Calculations on tetragonal BaC2Fe2 in I4/mmm, No. 139 with PBEsol+DMFT yield a largest lasting magnetic moment of any d shell in the paramagnetic regime of 0.211 μB, a largest instantaneous d-shell magnetic moment of 1.705 μB and an effective mass enhancement of 1.290.

With PBEsol+DMFT, we obtain for tetragonal CoMn4PdV6 in I4/mmm, No. 139 a largest lasting magnetic moment of any d shell in the paramagnetic regime of 0.660 μB, a largest instantaneous d-shell magnetic moment of 1.908 μB and an effective mass enhancement of 1.615.

With PBEsol+DMFT, we obtain for tetragonal Se2V3 in I4/mmm, No. 139 (constrained to the V3Te2 lattice) a largest lasting magnetic moment of any d shell in the paramagnetic regime of 0.373 μB, a largest instantaneous d-shell magnetic moment of 1.996 μB and an effective mass enhancement of 1.423.

With PBEsol+DMFT, we obtain for γ′-trinickel aluminide (+2.4% (110) biaxial strain) a largest lasting magnetic moment of any d shell in the paramagnetic regime of 0.164 μB, a largest instantaneous d-shell magnetic moment of 1.006 μB and an effective mass enhancement of 1.707.

Calculations on monoclinic Co2Ni8PdPt in C2/m, No. 12 with PBEsol+DMFT yield a largest lasting magnetic moment of any d shell in the paramagnetic regime of 1.526 μB, a largest instantaneous d-shell magnetic moment of 1.852 μB and an effective mass enhancement of 2.999.

Calculations on tetragonal Ge2Ru2SrY in P4mm, No. 99 (constrained to the SrCaRu2Ge2 lattice) with PBEsol+DMFT yield a largest lasting magnetic moment of any d shell in the paramagnetic regime of 0.065 μB, a largest instantaneous d-shell magnetic moment of 1.448 μB and an effective mass enhancement of 1.060.

Calculations on rhombohedral Ag2NiO2 in R-3m, No. 166 with PBEsol+DMFT yield a largest lasting magnetic moment of any d shell in the paramagnetic regime of 1.053 μB, a largest instantaneous d-shell magnetic moment of 1.506 μB and an effective mass enhancement of 2.934.

Calculations on orthorhombic Co2NbNi2Rh in Imm2, No. 44 with PBEsol+DMFT yield a largest lasting magnetic moment of any d shell in the paramagnetic regime of 0.712 μB, a largest instantaneous d-shell magnetic moment of 1.748 μB and an effective mass enhancement of 1.875.

With PBEsol+DMFT, we obtain for rhombohedral B2FeInO6 in R-3, No. 148 ([11-20] axis strained uniaxially by +1%) (remark: not the ground state) a largest lasting magnetic moment of any d shell in the paramagnetic regime of 4.739 μB and a largest instantaneous d-shell magnetic moment of 4.762 μB.

With PBEsol+DMFT, we obtain for Cs2MoF5 in P4/mmm (+1.5% biaxial strain in the (001) plane, other dimensions held) (remark: not the ground state) a largest lasting magnetic moment of any d shell in the paramagnetic regime of 2.855 μB and a largest instantaneous d-shell magnetic moment of 2.950 μB.

With PBEsol+DMFT, we obtain for monoclinic MnO2Sr2Te2Zn in Cm, No. 8 a largest lasting magnetic moment of any d shell in the paramagnetic regime of 4.749 μB and a largest instantaneous d-shell magnetic moment of 4.776 μB.

Calculations on orthorhombic O4TiV in Pnc2, No. 30 with PBEsol+DMFT yield a largest lasting magnetic moment of any d shell in the paramagnetic regime of 0.929 μB and a largest instantaneous d-shell magnetic moment of 1.535 μB.

Calculations on hexagonal Al3Nb2Ni in P63/mmc, No. 194 with PBEsol+DMFT yield a largest lasting magnetic moment of any d shell in the paramagnetic regime of 0.084 μB, a largest instantaneous d-shell magnetic moment of 1.740 μB and an effective mass enhancement of 1.140.

With PBEsol+DMFT, we obtain for MoCo2B4 in Immm a largest lasting magnetic moment of any d shell in the paramagnetic regime of 0.111 μB, a largest instantaneous d-shell magnetic moment of 1.705 μB and an effective mass enhancement of 1.245.

Calculations on trigonal Mo2S5TeW in P3m1, No. 156 (-0.5% (0001) biaxial strain) with PBEsol+DMFT yield a largest lasting magnetic moment of any d shell in the paramagnetic regime of 0.000 μB and a largest instantaneous d-shell magnetic moment of 1.749 μB.

Calculations on ferroelectric LiNbO3 in R3c with PBEsol+DMFT yield a largest lasting magnetic moment of any d shell in the paramagnetic regime of 0.003 μB and a largest instantaneous d-shell magnetic moment of 1.360 μB.

With PBEsol+DMFT, we obtain for rhombohedral C2TaTi in R3m, No. 160 a largest lasting magnetic moment of any d shell in the paramagnetic regime of 0.067 μB, a largest instantaneous d-shell magnetic moment of 1.487 μB and an effective mass enhancement of 1.017.

With PBEsol+DMFT, we obtain for monoclinic CuRhTe4 in P2/m, No. 10 (at p = 8 GPa) a largest lasting magnetic moment of any d shell in the paramagnetic regime of 0.040 μB, a largest instantaneous d-shell magnetic moment of 1.125 μB and an effective mass enhancement of 1.016.

With PBEsol+DMFT, we obtain for tetragonal Cl2FeO2Sr2 in I4/mmm, No. 139 a largest lasting magnetic moment of any d shell in the paramagnetic regime of 3.801 μB and a largest instantaneous d-shell magnetic moment of 3.828 μB.

Calculations on HfV2Mn3 in P4/mmm with PBEsol+DMFT yield a largest lasting magnetic moment of any d shell in the paramagnetic regime of 0.850 μB, a largest instantaneous d-shell magnetic moment of 2.221 μB and an effective mass enhancement of 1.721.

Calculations on hexagonal AsNbNi in P-62m, No. 189 (constrained to the MoNiAs lattice) with PBEsol+DMFT yield a largest lasting magnetic moment of any d shell in the paramagnetic regime of 0.113 μB, a largest instantaneous d-shell magnetic moment of 1.728 μB and an effective mass enhancement of 1.173.

With PBEsol+DMFT, we obtain for triclinic Br6PdSe2 in P-1, No. 2 a largest lasting magnetic moment of any d shell in the paramagnetic regime of 0.000 μB and a largest instantaneous d-shell magnetic moment of 0.789 μB.

Calculations on MgCaNi2P2 in P-3m1 with PBEsol+DMFT yield a largest lasting magnetic moment of any d shell in the paramagnetic regime of 0.057 μB, a largest instantaneous d-shell magnetic moment of 0.944 μB and an effective mass enhancement of 1.224.

With PBEsol+DMFT, we obtain for CrRh2 in P63/mmc a largest lasting magnetic moment of any d shell in the paramagnetic regime of 0.343 μB, a largest instantaneous d-shell magnetic moment of 2.095 μB and an effective mass enhancement of 1.279.